Calculated properties

ZrSnO3 [R-3] was studied in Boltzmann equation in r2SCAN+rVV10, where its share of the lattice thermal conductivity that is tunnelling between modes at 300 K by the Boltzmann equation in r2SCAN equals 1.83 %, its mean width of the phonons, as a share of their frequency, at 300 K by the Boltzmann equation in r2SCAN equals 2.10 % and its mean lattice thermal conductivity in r2SCAN with dispersion forces at 300 K equals 11.0 W/(m K). Within Boltzmann equation in r2SCAN, beta-Al2TiO5 [Cmcm] is found to have a share of the lattice thermal conductivity that is tunnelling between modes at 300 K by the Boltzmann equation in r2SCAN of 7.00 % and a mean width of the phonons, as a share of their frequency, at 300 K by the Boltzmann equation in r2SCAN of 2.40 %. Mg6TiO8 [Fm-3m] was studied in Boltzmann equation in r2SCAN, where its share of the lattice thermal conductivity that is tunnelling between modes at 300 K by the Boltzmann equation in r2SCAN equals 5.79 %, its ratio of the best direction's lattice thermal conductivity to the worst's at 300 K by the Boltzmann equation in r2SCAN equals 1.00, its lattice thermal conductivity in r2SCAN at 300 K in the worst direction equals 12.6 W/(m K), its mean width of the phonons, as a share of their frequency, at 300 K by the Boltzmann equation in r2SCAN equals 1.40 % and its mean lattice thermal conductivity at 300 K by the Boltzmann equation in r2SCAN equals 12.59 W/(m K). LiCaAlN2 [P21/c] was studied in Boltzmann equation in r2SCAN, where its share of the lattice thermal conductivity that is tunnelling between modes at 300 K by the Boltzmann equation in r2SCAN equals 5.00 %, its ratio of the best direction's lattice thermal conductivity to the worst's at 300 K by the Boltzmann equation in r2SCAN equals 1.21, its lattice thermal conductivity in its worst direction at 300 K by the Boltzmann equation in r2SCAN equals 8.93 W/(m K), its mean width of the phonons, as a share of their frequency, at 300 K by the Boltzmann equation in r2SCAN equals 1.30 % and its mean lattice thermal conductivity in r2SCAN at 300 K equals 9.92 W/(m K).